First-principles data

Compound; Space group; Case; Method; Calculated direct gap Eg,dir [eV]
Y2CF2; P-3m1; (11-20) face, 7.3 Å thick film; DFT (PBEsol); 1.315
NaAuO2; Cmcm; -; HSE06 hybrid DFT; 3.525